First-principles data

WC predicts that a (001)-oriented surface of orthorhombic Sc2AlN3 [Immm] (slab thickness = 18.3 Å) (remark: doubtful: it includes the strain energy of another functional's geometry) has a specific surface energy of 2.84 J m⁻².
In experiments on HfNCl (β, R-3m), the band gap is 3.5 eV (indirect, approximate). PBE+D3(BJ) predicts that orthorhombic hafnium nitride chloride (HfNCl) [Pmmn] has a calculated energy band gap of 2.14 eV.
PBEsol+D3 predicts that a two-dimensional structure of hexagonal bismuth telluroiodide (BiTeI) [P6_3mc] (4L) (remark: doubtful) has an ionization potential (IP) of 4.18 eV.
r²SCAN gives a (100)-oriented surface of tetragonal GaAl2As3 [I-4m2] (slab thickness = 4.0 Å) an ionization potential (IP) of 5.76 eV.